GaAlF6 [R-3]; r2SCAN; shear modulus: 59 GPa; Young's modulus: 123 GPa
Hf3Ge [P4_2/n, #86]; r2SCAN; shear modulus: 69 GPa; Young's modulus: 175 GPa
BaCd17Pb [R3m, #160]; r2SCAN; shear modulus: 18 GPa; Young's modulus: 47 GPa
SrHgSiS4 [Pnn2, #34]; r2SCAN+rVV10; shear modulus: 22 GPa; Young's modulus: 56 GPa
CsFeAl2F9 [C2/c, #15]; r2SCAN; shear modulus: 43 GPa; Young's modulus: 106 GPa
NdMoN3 [Pna2_1, #33]; r2SCAN; shear modulus: 70 GPa; Young's modulus: 183 GPa
Zn7Ga24O4N26 [Imm2, #44]; r2SCAN; shear modulus: 28 GPa; Young's modulus: 74 GPa
β-NaBH4 [P4_2/nmc, #137]; r2SCAN+rVV10; shear modulus: 13 GPa; Young's modulus: 34 GPa
Ti4TaN3 [Cmcm]; r2SCAN; shear modulus: 84 GPa; Young's modulus: 224 GPa
Fe2TaO5 [P-1]; r2SCAN+U; shear modulus: 67 GPa; Young's modulus: 177 GPa
VO [Cmcm, #63]; r2SCAN+U; shear modulus: 108 GPa; Young's modulus: 272 GPa
SiS2 [I-43m]; r2SCAN; shear modulus: 15 GPa; Young's modulus: 36 GPa
Sr2LaAgHf2Zr2O12 [P1, #1]; r2SCAN; shear modulus: 86 GPa; Young's modulus: 219 GPa
ZnBe2S3 [Imm2, #44]; r2SCAN; shear modulus: 56 GPa; Young's modulus: 138 GPa
Li2SnSe2Cl2 [P-3m1, #164]; r2SCAN; shear modulus: 11 GPa; Young's modulus: 27 GPa
antiperovskite Ca3SnO [Pm-3m, #221]; r2SCAN; shear modulus: 52 GPa; Young's modulus: 121 GPa